| formula | space group | functional | remark | result |
|---|---|---|---|---|
| cubic RhZn7 (211) | Fm-3m | r2SCAN meta-GGA | perhaps lowered by a distortion | specific surface energy 1.0 J/m2 |
| rhombohedral Mn3WO6 | R-3 | r2SCAN+U+rVV10 | - | D_calc 6.22 g/cm^3; decomposition energy (negative if stable) 22 meV atom⁻¹ |
| AgAsO3 | R-3 | AFQMC on cohesion (with the RPA's size correction) | - | AFQMC cohesive energy 3.88 eV per atom; proportion of the cohesion energy arising from correlation effects 59.4 % |
| monoclinic strontium hypophosphite | C2/c | r2SCAN+rVV10 | - | D_calc 2.73 g/cm^3; decomposition energy (negative if stable) 44 meV atom⁻¹; cohesive energy 4.36 eV per atom |